[r2SCAN+rVV10//rev-vdW-DF2] MoOI adsorbed on Mo(321) (remark: the same calculation in rev-vdW-DF2 missed its lab check on binding energies): Gibbs adsorption energy within the harmonic approximation at 200 °C and 10 Pa = -6.20 eV, Gibbs adsorption energy within the harmonic approximation at 300 °C and 10 Pa = -5.91 eV, Gibbs adsorption energy within the harmonic approximation at 400 °C and 10 Pa = -5.62 eV
[optB88-vdW//rev-vdW-DF2] N2 on the (10-15) surface of ruthenium (remark: the same calculation in rev-vdW-DF2 missed its lab check on binding energies): Gibbs adsorption energy within the harmonic approximation at 200 °C and 10 Pa = 0.30 eV, Gibbs adsorption energy within the harmonic approximation at 300 °C and 10 Pa = 0.56 eV, Gibbs adsorption energy within the harmonic approximation at 400 °C and 10 Pa = 0.81 eV
[r2SCAN+rVV10//rev-vdW-DF2] CH3CH2CH3 on Si-terminated hexagonal MoSi2(10-11) (remark: the same calculation in rev-vdW-DF2 missed its lab check on binding energies): Gibbs adsorption energy within the harmonic approximation at 200 °C and 10 Pa = 0.74 eV, Gibbs adsorption energy within the harmonic approximation at 300 °C and 10 Pa = 0.95 eV, Gibbs adsorption energy within the harmonic approximation at 400 °C and 10 Pa = 1.15 eV